First-principles data

When ZnIn2Se4 (zinc indium selenide) (No. 156) is calculated with PET-OMat-S+D3(BJ) (machine-learned potential), the bulk modulus is 42 GPa.
We ran r²SCAN on As2PdY2 (No. 186) and found that its formation energy is -1.51 eV per atom.
We ran MACE-MPA-0 (machine-learned potential) on CdCs2GeOS3 (No. 1) and found that its elastic Debye temperature is 155.2 K.
When the (1 1 0) surface plane of Ge2SnTe4 (No. 12) (film thickness 3.9 Å) is calculated with r²SCAN+SOC (remark: doubtful), the density of states within about 0.2 eV of the Fermi level is 0.483 states/eV per atom.
We ran mBEEF on AgGaZn2 (No. 123) (remark: doubtful: it includes the strain energy of another functional's geometry) and found that its formation energy is 0.00 eV per atom.
We ran r²SCAN on Ge2Nb2Ta (No. 127) and found that its volume is 16.6 Å³ per atom.
When a Sn_{As} center (next to 4 In) in As3GaIn6P4 (No. 8) (on 1 of 9 sublattice sites) is calculated with r²SCAN, the substitution energy is 1.77 eV.
When the (11-20) surface plane of BaMgPdSr (No. 160) (film thickness 11.4 Å) is calculated with HSE06 (remark: doubtful: it includes the strain energy of another functional's geometry), the surface energy is 0.41 J/m².